Formula  Symmetry  Case  Functional  Result
Be2CrO4F2  #157  -  HSE06  computed smallest direct band-gap energy E_g,dir 3.44 eV
B12Bi  #166  no spin  r2SCAN+rVV10  computed smallest direct band-gap energy E_g,dir 1.48 eV
TiVF6  #225  -  PBE0  computed smallest direct band-gap energy E_g,dir 2.57 eV; D_calc 2.93 g/cm³
alpha-FeF3  -  -  r2SCAN+U  computed smallest direct band-gap energy E_g,dir 4.15 eV
La6Sn3I2Cl4  #164  -  HSE06  computed smallest direct band-gap energy E_g,dir 0.90 eV
PtBrCl  #14  -  HSE06+D3  computed smallest direct band-gap energy E_g,dir 2.94 eV; D_calc 7.12 g/cm³; ΔE vs. competing phases 6 meV/atom
ordered Ba0.5Ca0.5MnO3  #190  -  r2SCAN  computed smallest direct band-gap energy E_g,dir 2.50 eV
In6WO12  #148  -  r2SCAN  computed smallest direct band-gap energy E_g,dir 2.76 eV